reaction C5F12(g) + e⁻ → CF3CFCF2CF2CF3⁻(g) + F(g), parent molecule: perfluoropentane by B2GP-PLYP-D3(BJ)//ωB97X-D3(BJ) (remark: not checked against measurements) → thermochemical threshold energy at 0 K 2.08 eV
aqueous equilibrium [GaCl4]⁻ + Cl⁻ ⇌ [GaCl5]²⁻ by PBE0-D3(BJ)/SMD//B3LYP-D4 with no outer waters (remark: the same calculation in ωB97M-V/SMD missed its lab check; the method's mean absolute error on like measurements is 8.8 log units) → log10 of the binding constant at 25 °C -7.7
CoCp(CO)2 adsorbed on fluorinated α-Al2O3(0001), with 15.3 bridging F per nm², not dissociated, surface concentration 0.73E14 cm-2 by RPBE-D3//r²SCAN+rVV10 (remark: not checked against measurements) → adsorption energy (negative if bound) -0.46 eV
amorphous In-Ga-Zn oxide (In:Ga:Zn = 3:1:1), Ga atom (bonded to 4 O; 2.91 Å from the defect) at interstitial H (charge -1; as a hydroxyl; nearest metals Ga at 2.3 Å, In at 2.5 Å, In at 2.5 Å, In at 2.8 Å and Ga at 2.9 Å) by HSE06 on r²SCAN geometries (remark: such values missed their lab check; a learned potential made the glass; it may ionize in a larger cell; metals trap two of the electrons, and in HSE06 such forms are almost never as stable as charge +1; includes a lasting rearrangement of the glass; the sign means little, as η is near 1) → quadrupole coupling C_Q of ⁷¹Ga -15.9 MHz
MgO in Fm-3m, N on O's site, neutral, 1 unpaired electron, 1e20 defects/cm³ by HSE06 (partly with r²SCAN force constants) + T-matrix and Boltzmann transport (remark: the same calculation in r2SCAN missed its lab check; leaves out scattering by the defect's spin or reorientation; the change in the bonds probably reaches beyond the atoms calculated) → mean phonon-defect scattering rate from the mass change alone (2 THz) 0.00056 ns⁻¹, mean phonon-defect scattering rate from the mass change alone (3 THz) 0.0027 ns⁻¹, mean phonon-defect scattering rate from the mass change alone (4 THz) 0.0079 ns⁻¹, mean phonon-defect scattering rate from the mass change alone (6 THz) 0.033 ns⁻¹, mean phonon-defect scattering rate from the mass change alone (8 THz) 0.050 ns⁻¹, mean phonon-defect scattering rate from the mass change alone (12 THz) 3.4 ns⁻¹
Cu(111) (clean surface), reaction Hf(NMe2)4 → C8H23HfN4* + H* (by C-H scission; Hf(NMe2)4 = tetrakis(dimethylamido)hafnium) at a full inhibitor layer of benzotriazole (bound by benzotriazole → C6H4N3* + ½ H2; 4.7 per nm²), less one molecule per cell,, 1.48 nm² supercell, gas pressure 10 Pa by transition-state theory on rev-vdW-DF2//r²SCAN+rVV10 (remark: not checked against measurements; assumes that the H is carried off; the inhibitors move aside, over an unknown barrier; with estimated vibrations) → log10 of the net rate per site in s⁻¹, ignoring competing reactions (150 °C) -18.7, log10 of the net rate per site in s⁻¹, ignoring competing reactions (250 °C) -16.1, log10 of the net rate per site in s⁻¹, ignoring competing reactions (350 °C) -14.4
heavily doped Si (Fd-3m) with Bi substituting for 1.56% of the host atoms (7.7×10²⁰ cm⁻³), periodically repeated neutral dopants, lattice constants fixed at the undoped r2SCAN values, no SOC by r²SCAN (remark: not checked against measurements) → Fermi level above the conduction band edge (undoped host with as many electrons in jellium) 0.237 eV
vacancy-compensated ZrO2:Y (space group P42/nmc, 12.5 at.% Y on a cation basis, 3.12% of O sites empty, dopants successively filling neighboring cation planes ⊥ b of the polar phase), Zr28Y4O62 periodic cell, no epitaxial constraint, relaxed lattice by r²SCAN (remark: the same calculation in r2SCAN+rVV10 missed its lab check; the polar phase is strongly distorted) → energy relative to the polar Pca21 phase -14.1 meV per formula unit